RuPtP (F-43m)
functional: PBEsol+DMFT
largest lasting magnetic moment of any d shell in the paramagnetic regime: 0.054 Bohr magnetons
largest equal-time local magnetic moment of any d shell: 1.458 Bohr magnetons
quasiparticle mass enhancement 1/Z: 1.106

TiFeCoSi (I-4m2)
functional: PBEsol+DMFT
largest lasting magnetic moment of any d shell in the paramagnetic regime: 0.502 Bohr magnetons
largest equal-time local magnetic moment of any d shell: 1.691 Bohr magnetons
quasiparticle mass enhancement 1/Z: 1.761